tetragonal Ti2RhSi2 (space group P4/mbm, #127), neutral silicon-on-rhodium antisite defect (SiRh), simulation box of 30 atoms | MS-PBEl | density of states N(E) averaged over approximately E_F ± 0.4 eV: 0.604 states/eV per atom